Crystal, Space group, System, Theory, Remark, Result
Hf, P63/mmc, "Ge migration by the vacancy mechanism, on Hf's site, paired with a vacancy of Hf", RPBE on r2SCAN geometries, the same calculation in r2SCAN missed its lab check on differences between solutes, diffusion activation energy at the equilibrium vacancy concentration 2.84 eV; Ea for diffusion at constant cv 0.59 eV
MoP (molybdenum phosphide), P-6m2, "Y diffusion via vacancies, substitutional on the Mo site, paired with a Mo vacancy, chemical potentials limited by the elemental phases or spontaneous vacancy formation, competing compounds neglected", PBEsol on r2SCAN geometries, the same calculation in r2SCAN missed its lab check; a structure wasn't relaxed in its final electronic state; diffusion in real samples may be far faster, "activation energy of diffusion with equilibrium vacancies, Mo-rich 6.33 eV; activation energy of diffusion with equilibrium vacancies, P-rich 4.81 eV"
TiSi2 (titanium disilicide), Cmcm, "Ni diffusion via vacancies, on the Si site, paired with a V_Si, axes a < c < b, rich limits from the pure elements or spontaneous vacancy formation, competing phases ignored", RPBE on r2SCAN geometries, the same calculation in r2SCAN missed its lab check; diffusion in real samples may be far faster, "activation energy of diffusion with equilibrium vacancies, Ti-rich 1.47 eV; activation energy of diffusion with equilibrium vacancies, Si-rich 2.16 eV"
TiSi (titanium monosilicide), Pnma, "Y diffusion via vacancies, replacing titanium, paired with a titanium vacancy, axes b < c < a, rich limits from the pure elements or spontaneous vacancy formation, competing compounds not considered", PBEsol on r2SCAN geometries, the same calculation in r2SCAN missed its lab check; diffusion in real samples may be far faster, "activation energy of diffusion with equilibrium vacancies, Ti-rich 6.71 eV; activation energy of diffusion with equilibrium vacancies, Si-rich 5.00 eV"
Ni3Si (trinickel silicide), Pm-3m, "Cd diffusion via vacancies, substitutional on the Ni site, paired with a Ni vacancy, chemical potentials limited by the elemental phases or spontaneous vacancy formation, competing compounds neglected", optB86b-vdW on r2SCAN geometries, the same calculation in r2SCAN missed its lab check; an upper bound; diffusion in real samples may be far faster, "activation energy of diffusion with equilibrium vacancies, Ni-rich 2.28 eV; activation energy of diffusion with equilibrium vacancies, Si-rich 1.67 eV"
TiC (titanium carbide), Fm-3m, "Ir diffusion via vacancies, substitutional on the Ti site, paired with a Ti vacancy, chemical potentials limited by the elemental phases or spontaneous vacancy formation, competing compounds neglected", RPBE on r2SCAN geometries, the same calculation in r2SCAN missed its lab check; diffusion in real samples may be far faster, "activation energy of diffusion with equilibrium vacancies, Ti-rich 9.65 eV; activation energy of diffusion with equilibrium vacancies, C-rich 9.15 eV"
IrO2 (iridium oxide), P4_2/mnm, "Mo diffusion via vacancies, substitutional on the Ir site, paired with an Ir vacancy, chemical potentials limited by the elemental phases or spontaneous vacancy formation, competing compounds neglected", DFT-r2SCAN, this method missed its lab check; a lower path may be missing; diffusion in real samples may be far faster, "activation energy of diffusion with equilibrium vacancies, Ir-rich 7.93 eV; activation energy of diffusion with equilibrium vacancies, O-rich 5.08 eV"
Ru2Al3, I4/mmm, "Mn diffusion via vacancies, substitutional on the Al site, paired with an Al vacancy, chemical potentials limited by the elemental phases or spontaneous vacancy formation, competing compounds neglected", RPBE on r2SCAN geometries, the same calculation in r2SCAN missed its lab check; an upper bound; diffusion in real samples may be far faster, "activation energy of diffusion with equilibrium vacancies, Ru-rich 2.55 eV; activation energy of diffusion with equilibrium vacancies, Al-rich 3.67 eV"
ScAl, Pm-3m, "Pt diffusion via vacancies, substitutional on the Al site, paired with an Al vacancy, chemical potentials limited by the elemental phases or spontaneous vacancy formation, competing compounds neglected", optB86b-vdW on r2SCAN geometries, "the same calculation in r2SCAN missed its lab check; the whole cell distorts, so it may depend on the cell's size; an upper bound; diffusion in real samples may be far faster", "activation energy of diffusion with equilibrium vacancies, Sc-rich 2.73 eV; activation energy of diffusion with equilibrium vacancies, Al-rich 3.69 eV"
Mo3Si (trimolybdenum silicide), Pm-3n, "Ga diffusion via vacancies, substitutional on the Mo site, paired with a Mo vacancy, chemical potentials limited by the elemental phases or spontaneous vacancy formation, competing compounds neglected", optB86b-vdW on r2SCAN geometries, the same calculation in r2SCAN missed its lab check; an upper bound; diffusion in real samples may be far faster, "activation energy of diffusion with equilibrium vacancies, Mo-rich 3.79 eV; activation energy of diffusion with equilibrium vacancies, Si-rich 3.38 eV"
Ta2N (ditantalum nitride), P-31m, "Ge diffusion via vacancies, substitutional on the Ta site, paired with a Ta vacancy, chemical potentials limited by the elemental phases or spontaneous vacancy formation, competing compounds neglected", PBEsol on r2SCAN geometries, the same calculation in r2SCAN missed its lab check; diffusion in real samples may be far faster, "activation energy of diffusion with equilibrium vacancies, Ta-rich 5.62 eV; activation energy of diffusion with equilibrium vacancies, N-rich 4.04 eV"
HfC (hafnium carbide), Fm-3m, "Mg diffusion via vacancies, substitutional on the Hf site, paired with a Hf vacancy, chemical potentials limited by the elemental phases or spontaneous vacancy formation, competing compounds neglected", RPBE on r2SCAN geometries, the same calculation in r2SCAN missed its lab check; a lower path may be missing; diffusion in real samples may be far faster, "activation energy of diffusion with equilibrium vacancies, Hf-rich 10.64 eV; activation energy of diffusion with equilibrium vacancies, C-rich 9.52 eV"
Mo (molybdenum), Im-3m, "Bi diffusion via vacancies, substitutional on the Mo site, paired with V_Mo", PBEsol on r2SCAN geometries, the same calculation in r2SCAN missed its lab check on differences between solutes, diffusion activation energy at the equilibrium vacancy concentration 3.88 eV; Ea for diffusion at constant cv 0.90 eV
TaSi2, P6222, "Sn migration by the vacancy mechanism, on Si's site, paired with a vacancy of Si, rich limits set by the pure elements or spontaneous vacancies, ignoring other compounds", DFT-r2SCAN, this method missed its lab check; diffusion in real samples may be far faster, "activation energy of diffusion with equilibrium vacancies, Ta-rich 1.92 eV; activation energy of diffusion with equilibrium vacancies, Si-rich 2.61 eV"
W2C (ditungsten carbide), P-31m, "Cd diffusion via vacancies, substitutional on the W site, paired with a W vacancy, chemical potentials limited by the elemental phases or spontaneous vacancy formation, competing compounds neglected", optB86b-vdW on r2SCAN geometries, the same calculation in r2SCAN missed its lab check; diffusion in real samples may be far faster, "activation energy of diffusion with equilibrium vacancies, W-rich 4.57 eV; activation energy of diffusion with equilibrium vacancies, C-rich 4.49 eV"
TaN (tantalum nitride), P-62m, "Mg diffusion via vacancies, substitutional on the Ta site, paired with a Ta vacancy, chemical potentials limited by the elemental phases or spontaneous vacancy formation, competing compounds neglected", DFT-r2SCAN, this method missed its lab check; may not be converged with the cell's size; diffusion in real samples may be far faster, "activation energy of diffusion with equilibrium vacancies, Ta-rich 7.22 eV; activation energy of diffusion with equilibrium vacancies, N-rich 4.52 eV"
NiSi2, Fm-3m, "Ga migration by the vacancy mechanism, on Si's site, paired with a vacancy of Si, rich limits set by the pure elements or spontaneous vacancies, ignoring other compounds", optB86b-vdW on r2SCAN geometries, the same calculation in r2SCAN missed its lab check; an upper bound; diffusion in real samples may be far faster, "activation energy of diffusion with equilibrium vacancies, Ni-rich 1.32 eV; activation energy of diffusion with equilibrium vacancies, Si-rich 1.81 eV"
WC (tungsten carbide), P-6m2, "La diffusion via vacancies, substitutional on the W site, paired with a W vacancy, chemical potentials limited by the elemental phases or spontaneous vacancy formation, competing compounds neglected", PBEsol on r2SCAN geometries, the same calculation in r2SCAN missed its lab check; may not be converged with the cell's size; diffusion in real samples may be far faster, "activation energy of diffusion with equilibrium vacancies, W-rich 9.49 eV; activation energy of diffusion with equilibrium vacancies, C-rich 9.00 eV"
Mo3Al, Pm-3n, "Re migration by the vacancy mechanism, on Mo's site, paired with a vacancy of Mo, rich limits set by the pure elements or spontaneous vacancies, ignoring other compounds", optB86b-vdW on r2SCAN geometries, the same calculation in r2SCAN missed its lab check; an upper bound; diffusion in real samples may be far faster, "activation energy of diffusion with equilibrium vacancies, Mo-rich 6.44 eV; activation energy of diffusion with equilibrium vacancies, Al-rich 6.14 eV"
Nb (niobium), Im-3m, "Os diffusion via vacancies, substitutional on the Nb site, paired with V_Nb", RPBE on r2SCAN geometries, the same calculation in r2SCAN missed its lab check on differences between solutes, diffusion activation energy at the equilibrium vacancy concentration 4.31 eV; Ea for diffusion at constant cv 1.70 eV
VN (vanadium nitride), P-6m2, "Sn diffusion via vacancies, substitutional on the N site, paired with a N vacancy, chemical potentials limited by the elemental phases or spontaneous vacancy formation, competing compounds neglected", PBEsol on r2SCAN geometries, the same calculation in r2SCAN missed its lab check; a structure wasn't relaxed in its final electronic state; an upper bound; diffusion in real samples may be far faster, "activation energy of diffusion with equilibrium vacancies, V-rich 4.07 eV; activation energy of diffusion with equilibrium vacancies, N-rich 6.83 eV"
W (tungsten), Pm-3n, "La diffusion via vacancies, substitutional on the W site, paired with V_W", PBEsol on r2SCAN geometries, the same calculation in r2SCAN missed its lab check on differences between solutes, diffusion activation energy at the equilibrium vacancy concentration 5.23 eV; Ea for diffusion at constant cv 1.48 eV
ZrSi2 (zirconium disilicide), Cmcm, "In diffusion via vacancies, Si-site substitution with a V_Si partner, c < a < b setting, rich conditions bounded by elemental references or zero vacancy formation energy, other phases neglected", RPBE on r2SCAN geometries, the same calculation in r2SCAN missed its lab check; diffusion in real samples may be far faster, "activation energy of diffusion with equilibrium vacancies, Zr-rich 1.03 eV; activation energy of diffusion with equilibrium vacancies, Si-rich 1.86 eV"
Al, Fm-3m, "Ru migration by the vacancy mechanism, on Al's site, paired with a vacancy of Al", DFT-r2SCAN, this method missed its lab check on differences between solutes, diffusion activation energy at the equilibrium vacancy concentration 2.86 eV; Ea for diffusion at constant cv 2.13 eV
NbAl3 (niobium trialuminide), I4/mmm, "Pt diffusion via vacancies, substitutional on the Al site, paired with an Al vacancy, chemical potentials limited by the elemental phases or spontaneous vacancy formation, competing compounds neglected", DFT-r2SCAN, this method missed its lab check; diffusion in real samples may be far faster, "activation energy of diffusion with equilibrium vacancies, Nb-rich 4.15 eV; activation energy of diffusion with equilibrium vacancies, Al-rich 4.79 eV"
NbN (niobium nitride), P-6m2, "Ir diffusion via vacancies, substitutional on the Nb site, paired with a Nb vacancy, chemical potentials limited by the elemental phases or spontaneous vacancy formation, competing compounds neglected", PBEsol on r2SCAN geometries, the same calculation in r2SCAN missed its lab check; diffusion in real samples may be far faster, "activation energy of diffusion with equilibrium vacancies, Nb-rich 5.79 eV; activation energy of diffusion with equilibrium vacancies, N-rich 3.13 eV"
HfB2, P6/mmm, "Ag migration by the vacancy mechanism, on Hf's site, paired with a vacancy of Hf, rich limits set by the pure elements or spontaneous vacancies, ignoring other compounds", optB86b-vdW on r2SCAN geometries, the same calculation in r2SCAN missed its lab check; may not be converged with the cell's size; diffusion in real samples may be far faster, "activation energy of diffusion with equilibrium vacancies, Hf-rich 9.81 eV; activation energy of diffusion with equilibrium vacancies, B-rich 6.68 eV"
AuAl2, Fm-3m, "Bi migration by the vacancy mechanism, on Al's site, paired with a vacancy of Al, rich limits set by the pure elements or spontaneous vacancies, ignoring other compounds", PBEsol on r2SCAN geometries, the same calculation in r2SCAN missed its lab check; an upper bound; diffusion in real samples may be far faster, "activation energy of diffusion with equilibrium vacancies, Au-rich 1.58 eV; activation energy of diffusion with equilibrium vacancies, Al-rich 2.26 eV"
Re, P63/mmc, "Zn migration by the vacancy mechanism, on Re's site, paired with a vacancy of Re", optB86b-vdW on r2SCAN geometries, the same calculation in r2SCAN missed its lab check on differences between solutes, diffusion activation energy at the equilibrium vacancy concentration 4.91 eV; Ea for diffusion at constant cv 1.58 eV
Au, Fm-3m, "La migration by the vacancy mechanism, on Au's site, paired with a vacancy of Au", optB86b-vdW on r2SCAN geometries, the same calculation in r2SCAN missed its lab check on differences between solutes, diffusion activation energy at the equilibrium vacancy concentration 0.67 eV; Ea for diffusion at constant cv 0.06 eV
Ti2CN, I4_1/amd, "Os diffusion via vacancies, ordered alloy, substitutional on the Ti site, paired with a Ti vacancy", DFT-r2SCAN, this method missed its lab check; diffusion in real samples may be far faster, "diffusion activation energy at the equilibrium vacancy concentration, bulk Ti reference 9.46 eV"
TiTaN2, I4_1/amd, "Ag diffusion via vacancies, ordered alloy, substitutional on the N site, paired with a N vacancy", optB86b-vdW on r2SCAN geometries, the same calculation in r2SCAN missed its lab check; diffusion in real samples may be far faster, "diffusion activation energy at the equilibrium vacancy concentration, N2 reference 4.70 eV"